Ti3AlP (Cmcm) by LDA -> electronic density of states near the Fermi level (within about 0.4 eV) 0.872 states/eV per atom
Ti3Hf (Cmcm) by PBEsol -> electronic density of states near the Fermi level (within about 0.4 eV) 1.243 states/eV per atom